First-principles data

Q: What does PBE give for Ge3Si11 (#44) (at 1.5 GPa)?
A: The average volume per atom is 20.7 Å^3/atom.

Task: estimate the LDA result for VReSe4 (P-6m2) (at 4.5 GPa).
Answer: net magnetic moment μ 0.00 μB/atom

Q: What does PET-MAD-S 1.6 (machine-learned potential) give for HfN3NbZr (#44) (remark: without LO-TO splitting)?
A: The maximum zone-center phonon frequency (no LO-TO splitting) is 526 cm-1.

Q: What does r2SCAN give for ordered Ta0.5Nb0.5Ru3 (#123) (-0.75% uniaxial strain along [100])?
A: The D(E) averaged from about 0.2 eV below to about 0.2 eV above E_F is 1.098 states/eV per atom and the uniaxial stress (tension positive) is -1.624 GPa.

Q: What does PET-OMat-S (machine-learned potential) give for Mn2S4Zn (#227)?
A: The average volume per atom is 16.9 Å^3/atom.

Task: estimate the PBE result for hexagonal Ag2O (P-3m1) (+2% uniaxial strain along [11-20]).
Answer: density of states at the Fermi level 0.683 states/eV per atom, avg. Fermi velocity v_F 3.524 10⁵ m/s, energy relative to the unstrained structure 0.666 meV/atom and uniaxial stress (tension positive) 0.822 GPa

Q: What does r2SCAN give for GaGe2SbTe5 (#156)?
A: The D(E) averaged from about 0.2 eV below to about 0.2 eV above E_F is 0.226 states/eV per atom.

Q: What does GFN1-xTB (tight binding) give for WMoS2Se2 (Pm) (+1.5% biaxial strain in the (001) plane)?
A: The hole conductivity effective mass (directional harmonic mean) is 0.560 mₑ, the energy relative to the unstrained structure is 4.799 meV/atom and the mean biaxial stress (tension positive) is 2.774 GPa.